Simulation summary

formula	space group	system	functional	remark	result
MeSH adsorbed on bare α-Al2O3(0001)	-	associative (non-dissociative) adsorption at 0.73 nm⁻²	r2SCAN+rVV10	-	deformation energy of the surface 0.26 eV; deformation energy of the adsorbate 0.01 eV; interaction energy of the deformed adsorbate and surface -1.60 eV; nonlocal dispersion term of the adsorption energy -0.21 eV; zero-point energy change on adsorption 0.06 eV; highest harmonic wavenumber of the adsorbate 3160 cm-1
CuAu-I ordered In0.5Ga0.5As	P-4m2	hydrogen interstitial defect (H_{i}), In and Ga in alternate (001) planes (the real alloy is mostly random), charge +1, Cs symmetry, local vibrational mode: the highest of 3, mainly a stretch of As-H	PBEsol at r2SCAN's lattice	rough, as the stretch pulls hard on its neighbours	harmonic wavenumber (64-site cell, one k-point) 1918 cm-1
(2×2)-O_fcc/Ir(111) at θ_O = 0.25	-	Si atom (in C6H15O3Si; bonded to 3 O, and to O of the surface) of reacted Si(OEt)4 (split into C6H15O3Si (on Ir and O) and C2H5O (on Ir)), surface coverage 0.98 nm⁻²	RPBE ΔSCF on r2SCAN+rVV10 geometries	not checked against measurements; other products may be lower	core-level Si 2p3/2 binding-energy shift (relative to Si bonded to 4 O in gaseous Si(OEt)4, after adding the adsorbate-free surface's work function) -0.56 eV
Si0.5Ge0.5(100)-(2×1), with one H on each dimer atom versus amorphous SiO2 with 4.1 OH per nm²	-	initial uptake of Si2H6 with no inhibitor, precursor at 10 Pa	transition-state theory on HSE06-D3(BJ)//r2SCAN+rVV10 (no better than guessing on published processes)	r2SCAN+rVV10 missed its lab check on sticking probabilities; first steps on ideal surfaces, not a film's selectivity; one patch of a glass that a learned potential made; the slab has a lower form; this approach missed its lab check on selectivity	log10 of the uptake rate on H-terminated SiGe over that on SiO2 (400 °C) -2.7; log10 of the uptake rate on H-terminated SiGe over that on SiO2 (500 °C) -2.1; log10 of the uptake rate on H-terminated SiGe over that on SiO2 (600 °C) -1.7